Cr3Si4 in I4/mmm
functional: DFT (LDA)
remark: doubtful: it includes the strain energy of another functional's geometry
formation energy: -0.4 eV per atom

ScNi4Ga in F-43m, Au substituting for Ni, 1 in 16
functional: DFT-HSE06
substitution energy: 0.4 eV

Mg3CaBa2 in P4/mmm, neutral point defect B_i, 24 atoms per supercell, pure elements as reference
functional: DFT-HSE06
remark: doubtful: it includes the strain energy of another functional's geometry
formation energy: 1.8 eV

GaAu3Mg4 in P4/mmm, (110)-oriented surface, slab thickness = 4.6 Å
functional: r2SCAN+SOC
density of states within about 0.2 eV of the Fermi level: 0.350 states/eV per atom